MgPt2In in I4/mmm, #139 | r2SCAN-L | DOS near EF (about ±0.2 eV): 0.292 states/eV per atom | average Fermi velocity: 8.874 10⁵ m/s
MgHfZnGa in Pmmm, #47, (010) plane strained biaxially by +0.75% | HSE06 | lowest optical phonon frequency at Γ (imaginary shown as negative): 121.5 cm⁻¹